DFT results

Crystal; Symmetry; System; Method; Remark; Result
NbWSSe3; Pmm2; Sb substituting for Nb (next to 4 S and 2 Se), 1 in 4; optB88-vdW; doubtful: it includes the strain energy of another functional's geometry; energy of substitution 4.85 eV
Pd₅Cu₂ (100); C2/m; 10.9 Å thick film; PET-OMat-S (machine-learned potential); -; surface formation energy 1.52 J/m^2
NiAu; R-3m; neutral nickel vacancy, supercell of 32 atoms, under gold-rich conditions; GGA-PBE; -; E_f 0.82 eV
InGaSSe; R3m; atomically thin sheet, 4 layers thick; PBE+D3(BJ); doubtful; VBM depth below vacuum 6.14 eV